Task: estimate the r²SCAN result for orthorhombic BaMg₂Rh [Cmcm] (remark: metallic, and in good metals electrons carry most of the heat).
Answer: bulk over shear modulus 1.81, longitudinal sound speed 3.67 km/s, transverse sound speed 2.07 km/s, mean sound speed 2.30 km/s, Debye temperature 230 K and minimum lattice thermal conductivity 0.49 W/(m K)

Q: What does r²SCAN give for orthorhombic CoMo₂Ni [Pmmm]?
A: The mean Bader basin volume (Mo) is 13.9 Å³, the mean Bader basin volume (Co) is 11.9 Å³ and the mean Bader basin volume (Ni) is 12.2 Å³.